crystal  space group  system  functional  remark  result
Fe₂TaO₅  P1̄, no. 2  -  r2SCAN+U  -  theoretical electronic band gap 1.3 eV
Na₄AgAu  P4/mcc, no. 124  -  r2SCAN+rVV10, for the best-conducting or the mean polarisation  -  lowest plasmon energy for the electric field along the most conductive direction or averaged over directions 7.24 eV
Ba₈Pb₃Bi₄PtO₂₄  R3̄, no. 148  wavelength: 555, thickness: 200  r2SCAN+rVV10  -  lowest of the three principal plasma energies 1.52 eV; principal plasma energy ratio ħω_p,mid/ħω_p,max 0.94; spectral reflectance at 555 nm 27 %; Q_LSP (−ε′/ε″) at 555 nm 0.00; lightness index L* 58; red–green coordinate a* -6
Ga₄NbO₈  C2/m, no. 12  -  r2SCAN, with PBEsol+U's ε∞  -  highest Γ-point phonon frequency including LO–TO splitting 804 cm^-1; maximum refractive index n over all polarization directions 2.22
NbP₂(021)  Cmc2₁, no. 36  -  r2SCAN  -  specific surface energy 1.2 J m-2
Ni₂(PO₄)F  C2/c, no. 15  -  r2SCAN+U  -  density 4.45 g/cm3; E_compound − E_competing phases 18 meV per atom
ZrNb₇(210)  P4/mmm, no. 123  -  r2SCAN  -  specific surface energy 2.2 J m-2
Al₄SnGeTe₂  I4̄2m, no. 121  -  r2SCAN+rVV10  -  magnetization M 0.0 μB/atom
tetragonal Zn₂TiO₄(001)  -  -  r2SCAN  -  ionization potential 6.2 eV
CdGa₁₈P₁₈S  P1, no. 1  -  r2SCANh  -  theoretical band-gap energy (incl. SOC) 2.24 eV; E_compound − E_competing phases 34 meV per atom
HfIr3B4  P63/m  gap: HSE06  an index that was given by hand  with an index that was given by hand  two-pitch best-focus delta of the mask 5.6 nm; thickness giving an optical density (OD) of 3 at a wavelength of 193 nm 52 nm; photomask dense-line image contrast 96.7 %; n_film(193 nm) 2.12; film k at 193 nm 2.03
ScZn3  Pm-3m  (100) surface  r2SCAN  -  specific surface energy 1.1 J m-2